DFT results

PBEsol ΔSCF on r2SCAN+rVV10 geometries gives a surface Al atom (bonded to 3 N, and to O of the adsorbate; 1.8 Å below the adsorbate-free surface's top heavy atom; one of 2 alike) beside intact adsorbed MoO2Cl2 on F-covered AlN(0001) (3 F per 4 topmost Al) (θ = 1.00 nm⁻²) (remark: its lab check passed, but had no case like this; the slab has an unscreened polarization field; the slab's own field lowers the top's lines by roughly 0.55 eV against the substrate's; a bond of the surface opens) a ΔBE(Al 2p3/2) vs. the substrate peak of 0.16 eV.

PBEsol ΔSCF on r2SCAN+rVV10 geometries gives a surface Al atom (bonded to 3 O, and to Cl of the adsorbate; 0.4 Å above the adsorbate-free surface's top heavy atom; one of 3 alike) beside intact adsorbed GaCl3 on bare α-Al2O3(0001) (coverage 0.73 per nm²) (remark: its lab check passed, but had no case like this) a ΔBE(Al 2p3/2) vs. the substrate peak of 0.48 eV.